DFT-HSE06 run on As2Si3O9 (P63/m), sheet, 2 layers finished: ionization energy = 7.59 eV
PET-MAD-S 1.6 (machine-learned potential) run on Au6AsPS6 (R3) finished: formation energy = -0.10 eV/atom